1. monoclinic Nb2O8TiV in Cm, under uniaxial strain of +1.5% in the [001] direction, other dimensions fixed: DFT-LDA magnetic moment 0.2 μB per atom
2. hexagonal S2SnZn in P-6m2: rev-vdW-DF2 formation energy -0.5 eV per atom
3. chalcopyrite zinc silicon diarsenide: PBE+D2 electron effective mass 0.06 electron masses
4. trigonal HfN3TiW in P3m1: r2SCAN meta-GGA (remark: doubtful: it includes the strain energy of another functional's geometry) formation energy -1.3 eV per atom
5. rhombohedral Cd3S2Se2Zn in R3m, +3% (11-20) biaxial strain: DFT (PBEsol) energy relative to the unstrained cell 12.18 meV/atom, mean in-plane stress, positive in tension 2.731 GPa
6. CuAu-ordered AsGa2Sb in P-4m2: mBJ calculated band gap 0.7 eV; vs measured: GaAs0.5Sb0.5 (alloy, F-43m): band gap 0.81 eV
7. orthorhombic LiHS (lithium bisulfide) in Ama2, sheared by +6.75% between the [001] and [010] axes: r2SCAN meta-GGA calculated smallest direct gap 3.956 eV
8. Ba2SrZr3O9 in Pmm2: rigid-ion Morse (force field) (remark: doubtful; without LO-TO splitting) highest zone-center phonon 880 cm⁻¹